short-circuited metal-ferroelectric-metal capacitor of P4mm PbTiO3(001) with RuO2-terminated SrRuO3(001) as the metal, 17 cation layers, PbO-terminated, -1% biaxial strain, cubic perovskite SrRuO3 strained to match the film, abrupt interfaces, single domain by spin-polarized r2SCAN+rVV10 on geometries relaxed without spin (remark: the same calculation in r2SCAN+rVV10 missed its lab check; sensitive to spin; carriers spilled into the film in r2SCAN+rVV10, so barriers and fields reflect a pinned band edge, not the interface; includes any change in the interface's bonding) → Φn(P away from electrode) − Φn(P toward electrode) 1.41 eV
CH2C(O)CCO* + O* -> CHC(O)CCO* + OH* on Ir (211) by harmonic transition-state theory on optB88-vdW//rev-vdW-DF2 (remark: the same calculation in rev-vdW-DF2 missed its lab check on barriers) → log₁₀(k1/s⁻¹), forward step, per site with θ = 1 for each adsorbed reactant, T = 200 °C -5.8, log₁₀(k1/s⁻¹), forward step, per site with θ = 1 for each adsorbed reactant, T = 300 °C -2.6, log₁₀(k1/s⁻¹), forward step, per site with θ = 1 for each adsorbed reactant, T = 400 °C -0.3, log10 of the backward rate constant in site⁻¹ s⁻¹ at 300 °C and unit coverages -1.4
zinc-blende InP (space group F-43m), B on P's site, charge -2, no free-carrier scattering, 1e20 defects/cm³ by PBEsol (partly with r2SCAN force constants) + T-matrix and Boltzmann transport (remark: the same calculation in r2SCAN missed its lab check on dopants that give free carriers; the defect's scattering is probably a little low) → lattice thermal conductivity at 300 K with defect scattering from force-constant changes only 30.9 W/(m·K)
gas-phase reaction Mg(nPr)2 → Mg(nPr) + nPr by PBE0-D3(BJ) (remark: not checked against measurements) → reaction enthalpy for bond cleavage at 298 K 220.2 kJ mol⁻¹, entropy of reaction at 298 K and 1 bar 187 J/(mol K)
solid Co(C8H5F3NO)3 (C8H5F3NO has SMILES [O-]C(=Cc1ccccn1)C(F)(F)F), crystalline molecular solid, P21/c symmetry, primitive-cell Z = 4 by r2SCAN+rVV10//rev-vdW-DF2 (remark: the same calculation in rev-vdW-DF2 missed its lab check on differences between like compounds) → electronic energy change on sublimation (no vibrational terms) 183.9 kJ mol⁻¹, molar enthalpy of sublimation at T = 298 K, taken as the electronic sublimation energy minus 2RT 179.0 kJ mol⁻¹
gas-phase reaction Al(C2H5)2(EtCp) → Al(cyclo[C(CH2CH2)CHCHCHCH])(C2H5) + C2H6 by RPBE//PBE0-D3(BJ) (remark: the same calculation in ωB97M-V missed its lab check on main-group barriers) → ΔH‡ at 298 K for one step 180.3 kJ mol⁻¹
P(CH3)3 adsorbed on Cu(111) by RPBE//rev-vdW-DF2 (remark: the same calculation in rev-vdW-DF2 missed its lab check) → adsorption energy (negative values indicate binding) -0.48 eV, E_form (ref. CH4(g), PH3(g), H2(g)) 1.24 eV
dissociative electron ionisation of an isolated CCl molecule (products: C, Cl⁺, 2 e⁻) by PBE0-D3(BJ)//ωB97X-D3(BJ) (remark: not checked against measurements) → thermochemical threshold at 0 K 17.29 eV
monoclinic ZrO2, complex formed by an O interstitial and O-site Cl, lowest formation energy configuration for each q by DFT-r2SCAN (remark: not checked against measurements) → charge-state transition level (1-/1+) referenced to the VBM 1.34 eV, pressure coefficient of ε(+1/-1) − EV 14 meV/GPa, pressure coefficient of EC − ε(+1/-1) -13 meV/GPa
bare (110) face of molybdenum, reaction pyridine → C5H4N* + H* (by C-H scission), surface cell area 1.12 nm², p = 10 Pa by transition-state theory on rev-vdW-DF2//r2SCAN+rVV10 (remark: this method missed its lab check on sticking probabilities; assumes that the H is carried off) → common logarithm of the net per-site reaction rate in s⁻¹ at 150 °C, competition from other reactions ignored 4.4, common logarithm of the net per-site reaction rate in s⁻¹ at 250 °C, competition from other reactions ignored 4.4, common logarithm of the net per-site reaction rate in s⁻¹ at 350 °C, competition from other reactions ignored 4.4, common logarithm of the net per-site reaction rate in s⁻¹ at 450 °C, competition from other reactions ignored 4.3
reaction Ta(CH3)3Cl2(g) + 2 SiCl4(g) + 13/2 H2(g) → TaSi2(s) + 3 CH4(g) + 10 HCl(g) by rev-vdW-DF2 (remark: this method missed its lab check, putting depositions too far uphill) → ΔEel for the reaction 3.64 eV, free energy change of the reaction at 200 °C, 1 bar of each gas 1.56 eV, free energy change of the reaction at 300 °C, 1 bar of each gas 1.08 eV, free energy change of the reaction at 400 °C, 1 bar of each gas 0.61 eV
an interstitial O2 molecule in amorphous In-Ga-Zn oxide (In:Ga:Zn = 10:1:1), at a site beside a void where it rests at charge 0 as a triplet O2 molecule, with O bonded to In at 2.64 Å, and O bonded to no metal by HSE06 (relaxed in HSE06) (remark: a learned potential made the glass; not checked against measurements, and a related check on crystals missed; one site in one model; includes a lasting rearrangement of the glass) → charge-state transition level (2-/0) under the CBM 0.55 eV, charge-state transition level (2-/1-) under the CBM 0.59 eV